| compound | space group | functional | lightness (L*) | colour parameter a* | b* value | CIELAB chroma |
|---|---|---|---|---|---|---|
| In2RhSm | Cmcm | DFT-r2SCAN | 75 | 2 | -3 | 3 |
| CaIrP | P213 | DFT-r2SCAN | 77 | -6 | 0.00 | 6 |
| Pd8Mg2Si | Immm | DFT-r2SCAN | 82 | -1 | 5 | 6 |
| Ga2AgCu | R3m | DFT-r2SCAN | 90 | 0.00 | 1 | 1 |
| Nb2VIr9 | P4/mmm | DFT-r2SCAN | 84 | 1 | 0.00 | 1 |
| Ni5GeAs2 | Immm | DFT-r2SCAN | 80 | -1 | 13 | 13 |
| GaBa2Ge3 | Fmmm | DFT-r2SCAN | 70 | -8 | 0.00 | 8 |
| Ir2La3Ge7 | Cmmm | DFT-r2SCAN | 78 | -3 | 2 | 4 |